{"compound": "α-cristobalite SiO₂(101) surface with 4.9 single silanol groups/nm²", "system": "reaction Al-O-H* + ZrCl4 → Al-O-ZrCl3* + HCl (next cycle's ligand exchange; following O-H* + AlMe3 → O-AlMe2* + CH4 and then O-AlMe2* + H2O → O-AlMe(OH)* + CH4 and then O-AlMe(OH)* + H2O → O-Al(OH)2* + CH4; the grafted Al is bonded to one O and one OH of the surface), 1.63 nm² cell", "method": "HSE06-D3(BJ)//r2SCAN+rVV10", "remark": "the starting surface has a lower form", "calculated band gap of the thin slab before the reaction step (surface states included) [eV]": 7.22, "E_HOMO (slab, vs. vacuum, before reaction) [eV]": -8.48, "slab LUMO energy relative to vacuum before the reaction step [eV]": -1.26, "calculated transition-state bandgap of the thin slab with surface states included [eV]": 5.56, "calculated post-reaction bandgap of the thin slab with surface states included and any volatile product desorbed [eV]": 5.81, "E_HOMO (slab, vs. vacuum, after reaction, any gas product removed) [eV]": -8.83}
{"compound": "fluorinated β-Ga₂O₃ (010) surface with an F coverage of 11.6 nm⁻²", "system": "reaction Ga(THF)2* + 3 F* → Ga vacancy + GaF3(THF)2(g) at a top Ga atom (originally bonded to 3 F and 2 O), 1.37 nm² cell", "method": "RPBE//r2SCAN+rVV10", "remark": "not checked against measurements; a state may be metastable; the surface is metastable, as it has a lower form", "desorption energy of the volatile etch product [eV]": 1.35}
{"compound": "the reaction Ru(CO)4* + O* → Ru(CO)3* + CO2* on Ru(0001) precovered with 5.0 O per nm²", "system": "1.59 nm² cell", "method": "harmonic transition-state theory on optB88-vdW//rev-vdW-DF2", "remark": "the same calculation in rev-vdW-DF2 missed its lab check on clean surfaces' barriers; a ligand is bound by another atom than usual; the barrier may be too low, as DFT didn't follow the whole path; DFT didn't follow the whole path; may be too fast, as any rise to the separated fragments isn't counted", "log10 of the forward reaction rate per site in s⁻¹ at unit coverages and 200 °C": -3.7, "log10 of the forward reaction rate per site in s⁻¹ at unit coverages and 300 °C": -0.6, "log10 of the forward reaction rate per site in s⁻¹ at unit coverages and 400 °C": 1.6}
{"compound": "θ-Al₂O₃", "space_group": "C2/m", "system": "Al vacancy, on the Al site with 4 O neighbours at a mean 1.77 Å, net spin 2 μB at charge -1 and 1 μB at charge -2, in a metastable form at charge -2", "method": "DFT (r2SCAN)", "remark": "such values missed their lab check", "reorganisation energy λ for q = -1, starting at the q = -2 equilibrium geometry [eV]": 0.79, "mean number of phonons emitted (Huang–Rhys factor) on relaxing in charge state -1 from the charge -2 geometry": 11, "ħω_eff, charge state q = -1, along the -1/-2 configuration coordinate [meV]": 58, "reorganisation energy λ for q = -2, starting at the q = -1 equilibrium geometry [eV]": 0.85, "mean number of phonons emitted (Huang–Rhys factor) on relaxing in charge state -2 from the charge -1 geometry": 12, "ħω_eff, charge state q = -2, along the -1/-2 configuration coordinate [meV]": 60}
{"compound": "As substituting for Si at the (211) twin boundary in C11b WSi2", "system": "substituting for Si 1.2 Å from the boundary plane, one solute atom per 0.85 nm²", "method": "DFT (r2SCAN)", "remark": "not checked against measurements", "ΔE_seg from a substitutional site in bulk WSi₂ (negative = attractive) [eV]": -0.50}
{"compound": "β-Si₃N₄(0001) with NH₂ and NH coverages of 6.0 and 6.0 nm⁻²", "system": "loss peak (mostly the antisymmetric N-H stretch of hydrogen-bonded NH2 bonded to Hf and Si) in the infrared difference spectrum (after less before, reacting groups only, field normal to the surface, 20 cm-1 line width) of the step N-H* + N-HfCl3* → (N)2HfCl2* + HCl (earlier: HfCl4 binds at N-H and loses Cl as HCl), 1.5 nm² cell", "method": "r2SCAN+rVV10", "remark": "such values missed their lab check in r2SCAN+rVV10; the product may have lower forms", "harm. freq. [cm⁻¹]": 3468}
{"compound": "otherwise hydrogen-covered silicon (110) face", "system": "gain peak (mostly the symmetric Si-H stretch of SiH3 bonded to Ge) in the infrared difference spectrum (after less before, reacting groups only, field normal to the surface, 20 cm-1 line width) of the step Si2H6(g) → SiH3* + SiH3* (at two bonded surface atoms (bare Si and bare Ge)), 1.3 nm² cell", "method": "r2SCAN+rVV10", "remark": "the product may have lower forms", "harm. freq. [cm⁻¹]": 2197}
{"compound": "amorphous gallium-zinc oxide (2:1 Ga:Zn)", "system": "Ga atom (bonded to 4 O; 3.33 Å from the defect) at interstitial H (charge -1; as H on metal; nearest metals Ga at 1.6 Å, Zn at 2.5 Å, Zn at 3.0 Å, Zn at 3.1 Å and Zn at 3.2 Å)", "method": "LAK on r2SCAN geometries", "remark": "such values missed their lab check; a learned potential made the glass; usually not the lowest form at this charge", "⁷¹Ga quadrupole coupling constant (C_Q) [MHz]": -14.9}
{"compound": "gas-phase conversion of Sn(N(CH₃)₂)4 to Sn(N(CH₃)₂)3(SiH₃) by SiH₄ with elimination of HN(CH₃)₂", "method": "PBE0-D3(BJ)//ωB97X-D3(BJ)", "remark": "not checked against measurements", "enthalpy of reaction at 298 K [kJ/mol]": -31.6}
{"compound": "Ti₂CN", "space_group": "I4₁/amd", "system": "Ti-vacancy-assisted migration of Ti-site Ga, an ordered alloy", "method": "PBEsol on r2SCAN geometries", "remark": "not checked against measurements", "solute–vacancy binding enthalpy at 0 K (positive when the pair is bound) [eV]": 0.06}
{"compound": "monoclinic HfO2", "space_group": "P21/c", "system": "Sn on Hf's site next to W on Hf's site, in its lowest form at each charge", "method": "hybrid DFT (HSE06)", "remark": "its two charges lie on unlike sites or axes; not checked against measurements", "donor level (+1/0) above E_v [eV]": 3.53, "d(E_T − E_V)/dp, +1/0 level [meV/GPa]": 7, "pressure coefficient of the (+1/0) transition level relative to the conduction band, as depth below the CBM [meV/GPa]": -6}
{"compound": "amorphous oxide with a metal composition of In:Ga:Zn = 2:3:1", "system": "O atom (bonded to 1 In and 2 Ga; 3.68 Å from the defect) at an O vacancy (charge +2; the missing O was bonded to 2 In, 1 Ga and 1 Zn; nearest metals In at 2.3 Å, Zn at 2.3 Å, In at 2.9 Å, Ga at 2.9 Å and Ga at 3.4 Å)", "method": "DFT (r2SCAN)", "remark": "such values missed their lab check; a learned potential made the glass", "¹⁷O QCC (C_Q) [MHz]": 4.27, "quadrupolar asymmetry": 0.57}
{"compound": "interstitial hydrogen near the interface between amorphous HfO₂ and monolayer WSe₂", "system": "0.3 Å into the monolayer WSe2 from interface 1, bonded to 1 O at charge +1, bonded to 1 Hf at charge -1, Fermi level at the VBM of monolayer WSe2, against H2 molecules", "method": "HSE06+D3(BJ)", "remark": "one site in one model; not checked against measurements", "E_f (q = +1) [eV]": -1.45, "E_f (q = -1) [eV]": 1.73}
{"compound": "InGaZnO₄ in a low-density amorphous state at 5.53 g/cm³", "system": "Ga atom (bonded to 5 O; 3.34 Å from the defect) at two interstitial H from a split H2 (charge 0; as one H on metal and a hydroxyl; the metals nearest to either H are Zn at 1.7 Å, Zn at 1.7 Å, Zn at 2.3 Å, Ga at 2.4 Å and Ga at 2.6 Å)", "method": "HSE06 on r2SCAN geometries", "remark": "such values missed their lab check; a learned potential made the glass", "⁷¹Ga quadrupole coupling constant (C_Q) [MHz]": 18.6}
{"compound": "Ti₂AlN", "space_group": "P6₃/mmc", "system": "Cr in an interstitial position", "method": "RPBE on r2SCAN geometries", "remark": "not checked against measurements", "solution energy of Cr relative to bulk Cr [eV]": 3.10}
{"compound": "Re", "space_group": "P6₃/mmc", "system": "freestanding 0.72-nm-thick (101̄0)-oriented thin film, 6 atomic layers, both faces Re-terminated and cut 0.80 Å above the next layer, 300 K, current along [0001]", "method": "DFT (r2SCAN)", "remark": "not checked against measurements", "conductance per unit width in the ballistic limit (Fermi energy shifted by -0.2 eV) [G₀/nm]": 12.0, "conductance per unit width in the ballistic limit (Fermi energy shifted by -0.1 eV) [G₀/nm]": 10.8, "conductance per unit width in the ballistic limit (Fermi energy shifted by +0.1 eV) [G₀/nm]": 8.55, "conductance per unit width in the ballistic limit (Fermi energy shifted by +0.2 eV) [G₀/nm]": 7.88}